Computed values

Compound & Space group & Functional & Remark & Debye characteristic temperature from elastic data [K] \\
\hline
orthorhombic Hf$_2$N$_5$Ti$_2$V & Imm2 & SevenNet-l3i5 (machine-learned potential) & - & 528.4 \\
HfWO4 & Pc & SevenNet-0 (machine-learned potential) & - & 295.6 \\
orthorhombic AsCdP & I2$_1$2$_1$2$_1$ & DFT (PBEsol) & - & 249.6 \\
monoclinic LaNb$_2$O$_8$Y & C2 & MACE-MPA-0 (machine-learned potential) & - & 410.8 \\
monoclinic Ge$_3$Hf$_3$N$_8$ & C2 & PET-MAD-S 1.6+D3(BJ) (machine-learned potential) & - & 317.8 \\
rhombohedral TaW$_3$ & R$\bar{3}$m & DFT (PBE) & - & 338.4 \\
monoclinic ordered Sn$_{0.5}$Si$_{0.5}$O$_2$ & P2$_1$ & SevenNet-0+D3(BJ) (machine-learned potential) & doubtful: it relaxed to a cell whose proportions differ from the given one's by over 8% & 313.2 \\
monoclinic ordered GeTe$_{0.5}$Se$_{0.5}$ & Pm & DFT (PBEsol) & - & 255.0 \\
ZnCdTe2 & P-4m2 & DFT-LDA & - & 194.3 \\
monoclinic BiBr$_2$Cd$_2$O$_4$Y & Pm & MACE-MPA-0 (machine-learned potential) & - & 194.5 \\
tetragonal AgCu$_2$Ni & P4mm & DFT (PBEsol) & - & 313.0 \\
NbW2MoSi8 & Cmmm & DFT (PBEsol) & - & 631.2 \\
orthorhombic FeP$_2$Sc$_3$Y$_3$ & Amm2 & PET-OMat-S (machine-learned potential) & - & 329.6 \\
cubic ordered Mg$_2$Sn$_{0.5}$Si$_{0.5}$O$_4$ & F$\bar{4}$3m & DFT (PBE) & - & 647.8 \\
Cd2SeS & P-4m2 & r2SCAN meta-GGA & - & 197.5 \\
monoclinic ordered GaP$_{0.25}$As$_{0.5}$Sb$_{0.25}$ & Cm & PET-OMAD-S (machine-learned potential) & - & 305.1 \\
triclinic ordered Ga$_{1.5}$Al$_{0.25}$In$_{0.25}$O$_3$ & P1 & MACE-MPA-0 (machine-learned potential) & - & 459.9 \\
cubic BaO$_6$SnSrTi & F$\bar{4}$3m & rigid-ion Morse (force field) & - & 537.4 \\
monoclinic BO$_2$SSc & Cc & MACE-MPA-0 (machine-learned potential) & - & 540.6 \\
monoclinic H$_3$NaO$_5$Se & Cc & DFT (PBEsol) & - & 307.7 \\
Cs2Pb2BrCl5 & I4/mmm & MACE-MPA-0+D3(BJ) (machine-learned potential) & - & 157.4 \\
GaB3SbP3 & R3m & DFT (PBEsol) & doubtful: the k-mesh, or the interpolation on it, may be too coarse & 604.0 \\
monoclinic Au$_3$CdP$_6$ & C2 & SevenNet-l3i5 (machine-learned potential) & - & 161.3 \\
trigonal AsO$_6$PbSb & P$\bar{3}$1c & SevenNet-l3i5 (machine-learned potential) & - & 362.5 \\